Calculated properties

When the gas-phase protolysis SiCl(CH3)3 + HCOOH → SiCl(CH3)2(OCHO) + CH4 is calculated with transition-state theory with Eckart tunneling on ωB97M-V//ωB97X-D3(BJ) (remark: this method missed its lab check on rates), the log10 k at 100 °C (high-pressure limit, k in cm³ molecule⁻¹ s⁻¹) is -36.2, the log10 k at 200 °C (high-pressure limit, k in cm³ molecule⁻¹ s⁻¹) is -31.8, the log10 k at 300 °C (high-pressure limit, k in cm³ molecule⁻¹ s⁻¹) is -28.9 and the log10 k at 400 °C (high-pressure limit, k in cm³ molecule⁻¹ s⁻¹) is -26.8. When the gas-phase reaction HfCpCl3 + Si(OH)(OSiH3)3 → Hf(OSi(OSiH3)3)CpCl2 + HCl (second reactant: a molecular model of a lone silanol; surface modeled: silica) is calculated with transition-state theory with Eckart tunneling on PW6B95-D3(BJ)//ωB97X-D3(BJ) (remark: not checked against measurements; overstated, as the saddle lies below the reactants), the log10 k at 100 °C (high-pressure limit, k in cm³ molecule⁻¹ s⁻¹) is -16.4, the log10 k at 200 °C (high-pressure limit, k in cm³ molecule⁻¹ s⁻¹) is -16.8, the log10 k at 300 °C (high-pressure limit, k in cm³ molecule⁻¹ s⁻¹) is -16.9 and the log10 k at 400 °C (high-pressure limit, k in cm³ molecule⁻¹ s⁻¹) is -17.0.